Simulation summary

At the HSE06 on r²SCAN geometries level, an O atom (bonded to 2 Ga and 2 Zn at 1.91 to 2.06 Å) in amorphous Ga-Zn oxide (Ga:Zn = 5:1) (defect-free, quenched sample 2) (remark: such values missed their lab check; a learned potential made the glass) shows a ¹⁷O quadrupolar coupling constant C_Q of 3.20 MHz. According to r²SCAN+rVV10, one Cl2 molecule in sp²-bonded amorphous BN (lowest-energy interstitial site of one cell, centre 2.63 Å from the nearest pristine host atom, shortest contact with the host Cl···N 2.40 Å, static configuration) (remark: the glass is a bond-switching model; for the intact gas, which may also react with the glass) has a net AIM charge on the molecule of -0.17 e, a molecular bond length of 2.048 angstrom, a greatest distance moved by any atom of the glass of 0.29 angstrom and a glass deformation energy E_def of 0.35 eV. At the hybrid DFT (HSE06) level, the tetragonal polymorph of HfO2 (P42/nmc) with 9.38% of its cation sites taken by Y and 9.38% by P (zero stress, one Hf26Y3P3O64 special quasirandom structure (SQS)) (remark: not checked against measurements; the tetragonal cell is distorted, and is tetragonal only on average) shows a min(apc, bpc, cpc) of 5.100 angstrom, a bpc (apc ≤ bpc ≤ cpc) of 5.112 angstrom and a longest pseudocubic axis of 5.196 angstrom. According to harmonic transition-state theory on optB88-vdW//rev-vdW-DF2, the reaction CH2CCH2* + O* → CH2CCH* + OH* on Mo(111) (remark: the same calculation in rev-vdW-DF2 missed its lab check on barriers) has a log10 of the site-normalized forward rate constant in s⁻¹ at unit coverages, 200 °C of 2.8, a log10 of the site-normalized forward rate constant in s⁻¹ at unit coverages, 300 °C of 4.5, a log10 of the site-normalized forward rate constant in s⁻¹ at unit coverages, 400 °C of 5.8 and a log10 kb (s⁻¹ per site, unit coverages) at 300 °C of 3.9. According to CCSD(T)//ωB97X-D3(BJ), the gas-phase dissociation Au(CO) → Au + CO (remark: not checked against measurements) has a BDE at 0 K of 0.54 eV. According to rev-vdW-DF2//r²SCAN+rVV10, the reaction [C4H9S]* + Ru(EtCp)2 → EtCp* + [C4H9S]Ru(EtCp) (Ru(EtCp)2 = bis(ethylcyclopentadienyl)ruthenium) at a full inhibitor layer of butanethiol (bound by BuSH + OH* → C4H9S* + H2O; 3.1 per nm²), less one molecule per cell, on non-crystalline Ta2O5 with 4.7 surface OH groups per square nanometer (1.27 nm² periodic slab model) (remark: not checked against measurements; from a constrained structure, not a true saddle; one patch of a glass that a learned potential made; the products lie above the transition state; the slab has a lower form) has an ETS relative to the separated reactants of 1.12 eV. At the RPBE//rev-vdW-DF2 level, MoI4 (Cmc21) (remark: not checked against measurements; open d shells are described poorly without a U) shows a harmonic ΔG of formation from Mo(s) + I2(g) at 200 °C and 1 bar I2 of 0.203 eV per atom, a harmonic ΔG of formation from Mo(s) + I2(g) at 300 °C and 1 bar I2 of 0.265 eV per atom and a harmonic ΔG of formation from Mo(s) + I2(g) at 400 °C and 1 bar I2 of 0.327 eV per atom. At the DFT (r2SCAN) level, interstitial K in α-Al2O3 (R-3c) shows a dNN(K–O) at q = +1 of 2.17 angstrom and a dNN(K–O) at q = 0 of 2.22 angstrom. According to r²SCAN-D4//ωB97X-D3(BJ), the gas-phase dissociative electron attachment e⁻ + GeCl2(py) → GeCl2⁻ + pyridine (py: pyridine) (remark: not checked against measurements) has a thermochemical threshold Eth(0 K) of -0.50 eV. According to PBEsol on r²SCAN geometries, Ru_Ti in a-TiSi (sample mean, one value per site) (remark: not checked against measurements; a learned potential made the glass; some hops differ from the host atom's; sites were chosen for an easy hop of the host's atom) has a binding energy of the solute–V_Ti pair at neighbouring sites (positive = bound) of -0.12 eV and an excess activation energy of vacancy-mediated hopping over Ti's own (hop barrier difference less vacancy binding) of 0.16 eV. According to ωB97M-V/SMD//B3LYP-D4 with no outer waters, the uncharged aqueous species [TeF4(H2O)] (dist. sq. pyramidal, mult. = 1) has a smallest Wiberg bond order among the Te–F bonds of 0.49, a maximum Te–F Wiberg bond index of 0.59 and a tellurium–water Wiberg bond order (WBO) of 0.25. At the PBE0-D3(BJ)//ωB97X-D3(BJ) level, the gas-phase dissociative ionization e⁻ + InHMe2 → InMe2 + H⁺ + 2 e⁻ (remark: not checked against measurements) shows a thermochemical threshold Eth(0 K) of 16.52 eV. At the PBE0-D3(BJ) on r²SCAN+rVV10 geometries level, one He atom in hydrogenated amorphous SiCN with 21 atomic percent hydrogen (simulated as Si46N32C26H28) (site: bottleneck of one cell, ring atoms: 10 Si, 6 C, 4 N, center to nearest atom of undisturbed glass: 1.73 Å, closest contact: He–H 1.93 Å) (remark: not checked against measurements; the glass is a bond-switching model) shows an activation energy of permeability (peak of the lowest-barrier path across the glass, gas-phase reference) of 0.17 eV and a percolation barrier for diffusion through the glass, measured from the deepest site of 0.20 eV. According to CCSD(T)//ωB97X-D3(BJ), dissociative electron ionization of gaseous GeH2(PH3) to GeH2⁺ (as an ion–neutral complex), PH3 and 2 electrons (remark: not checked against measurements) has a thermochemical threshold Eth(0 K) of 9.68 eV. According to DFT (r2SCAN), grain-boundary N in fcc Ir, S11 (113)[1-10] symmetric tilt boundary (solute coverage of one atom per 0.86 nm²) (remark: not checked against measurements) has an interstitial-solute surface segregation energy, bulk Ir reference, as-cleaved solute position (negative for favorable segregation) of -3.37 eV. According to G₀W₀@r²SCAN + r²SCAN relaxation energies, vanadium on the Al site in AlN (remark: less sure for a partly filled d or f shell; the host's gap may be too narrow; not converged with the cell's size; not checked against measurements) has a (2+/+) thermodynamic transition level above the valence band edge of 1.91 eV.